When V3B4 [Immm] is calculated with AM05, the N(E) within ~0.2 eV of E_F is 0.412 states/eV per atom.
When LaGa6Al [P4/mmm] is calculated with r²SCAN+SOC, the cell volume per atom is 20.0 A^3/atom.
When InPbCrF6 [P3] is calculated with rVV10, the conduction-band effective mass is 1.10 m₀.
When TlPN2 [Fd-3m] is calculated with GAM, the E_form is 0.07 eV atom⁻¹.
When BeZn3SeTeS2 [Pmm2] is calculated with DFT (PBEsol), the cell volume per atom is 20.5 A^3/atom.
We ran DFT (r2SCAN) on Li2MgZnN2 [R3m] (+3% shear, axes [11-20] and [1-100]) and found that its average nearest-neighbor distance is 2.083 Å, its d_min(Zn–first shell) is 2.097 Å and its longest Zn–X distance (X = first-shell neighbor) is 2.443 Å.
We ran GFN1-xTB (tight binding) on ordered In0.25Al0.75As [Pmm2] and found that its cell volume per atom is 22.6 A^3/atom.
When ZrSi3C4 [P-4m2] is calculated with DFT (r2SCAN) (remark: doubtful), the static relative permittivity is 14.3.
We ran r²SCAN+D3(BJ)-ATM on Ag2Ga2SSe3 [C2] (remark: doubtful: it includes the strain energy of another functional's geometry) and found that its E_form is -0.57 eV atom⁻¹.
We ran hybrid DFT (HSE06) on ZrLiSi [P-6m2] and found that its lowest zone-center optical phonon frequency (negative if imaginary) is 173.8 cm-1.
Experiment gives NaBr (Fm-3m) at ambient pressure a band gap of 7.4 eV. We ran HSE06@PBE on rock-salt sodium bromide (at 6 GPa) and found that its calculated band-gap energy is 6.02 eV.
We ran DFT (PBEsol) on CaMgSi3 [Pmn21] and found that its E_form is -0.10 eV atom⁻¹.